DFT results

Formula & Space group & Functional & Spin polarisation near the Fermi level [%] & Largest spin moment on one atom [μB] \\
\hline
CoPtCu & Imm2 & LDA (VWN) & -62.19 & 1.749 \\